Q: What does WC give for a neutral Sn-on-Bi antisite (Sn<sub>Bi</sub>) (next to 1 Sn and 3 Zn) in ZnSnBi<sub>2</sub> [R3m] (28-site supercell, all Δμ = 0 relative to the elemental phases) (remark: doubtful: it includes the strain energy of another functional's geometry)?
A: The formation energy is 0.31 eV.

Task: estimate the LDA+SOC result for a neutral Sn-on-Si antisite (site 1 of 2) in SnSi2Ge3 [P3m1] (24-atom cell, from the pure elements) (remark: doubtful: it includes the strain energy of another functional's geometry).
Answer: formation energy -0.03 eV

Q: What does r²SCAN give for the neutral Pd vacancy (V<sub>Pd</sub>) in C15 Laves phase BaPd<sub>2</sub> [Fd-3m] (24-atom simulation cell, Pd-rich chemical potentials)?
A: The formation energy is 1.61 eV.

Task: estimate the r²SCAN result for a neutral N self-interstitial (N<sub>i</sub>) in In<sub>3</sub>NAsSb [P3m1] (24-site supercell, all Δμ = 0 relative to the elemental phases) (remark: doubtful: it includes the strain energy of another functional's geometry).
Answer: formation energy 0.77 eV

Q: What does r²SCAN give for the neutral Si vacancy (V<sub>Si</sub>) (site 2 of 11) in Si<sub>11</sub>C [Cm] (36-atom simulation cell, Si-rich chemical potentials)?
A: The formation energy is 3.09 eV.

Q: What does LDA give for a neutral H interstitial in InGaAl2Se6 [R3] (30-atom cell, from the pure elements)?
A: The formation energy is 0.88 eV.

Task: estimate the MACE-MPA-0 (machine-learned potential) result for a neutral S vacancy in a sheet of Ga6Te3SeS2 (36-atom cell, from the pure elements).
Answer: formation energy 2.60 eV

Task: estimate the LDA result for a neutral Al-on-S antisite in Al2SeS [P-6m2] (32-atom cell, from the pure elements) (remark: doubtful: it includes the strain energy of another functional's geometry).
Answer: formation energy 4.55 eV

Task: estimate the GGA-PBE result for the neutral O vacancy (V<sub>O</sub>) (next to 4 Zn) in CdZnO<sub>2</sub> [P3m1] (32-site supercell, all Δμ = 0 relative to the elemental phases).
Answer: formation energy 3.75 eV

Task: estimate the RPBE result for a neutral In vacancy in InGaSbBi [R3m] (28-atom cell, from the pure elements).
Answer: formation energy 1.23 eV

Q: What does SevenNet-0 (machine-learned potential) give for a neutral Mg-on-Al antisite (Mg<sub>Al</sub>) in AlGaMgO<sub>4</sub> [R3m] (28-site supercell, all Δμ = 0 relative to the elemental phases)?
A: The formation energy is 1.69 eV.

Task: estimate the vdW-DF-cx result for a neutral Cu-on-Ni antisite (Cu<sub>Ni</sub>) in NiCuSb<sub>2</sub> [P-3m1] (36-site supercell, all Δμ = 0 relative to the elemental phases) (remark: doubtful: it includes the strain energy of another functional's geometry).
Answer: formation energy 0.69 eV

Task: estimate the LDA result for a neutral Cd-on-Te antisite (Cd<sub>Te</sub>) in Cd<sub>2</sub>SeTe [P-4m2] (32-site supercell, all Δμ = 0 relative to the elemental phases) (remark: doubtful: it includes the strain energy of another functional's geometry).
Answer: formation energy 2.69 eV

Q: What does MACE-MPA-0 (machine-learned potential) give for a neutral As self-interstitial (As<sub>i</sub>) in AlAs (54-atom simulation cell, As-rich chemical potentials)?
A: The formation energy is 2.89 eV.

Task: estimate the PET-OMat-S (machine-learned potential) result for the neutral Te vacancy (V<sub>Te</sub>) in PbSnSTe [R3m] (28-site supercell, all Δμ = 0 relative to the elemental phases).
Answer: formation energy 1.70 eV

Task: estimate the r²SCAN+D3(BJ) result for the neutral N vacancy (V<sub>N</sub>) (next to 1 Ge) in MgGeN<sub>2</sub> [P3m1] (36-site supercell, all Δμ = 0 relative to the elemental phases) (remark: doubtful: it includes the strain energy of another functional's geometry).
Answer: formation energy 2.31 eV